With r²SCAN+rVV10, we obtain for AgF9O2W2 (space group P2/c) an E_exfol of 19.2 meV Å⁻², an exfoliation energy E_exf of 35 meV per atom and an ionization potential of the 2D sheet of 8.67 eV.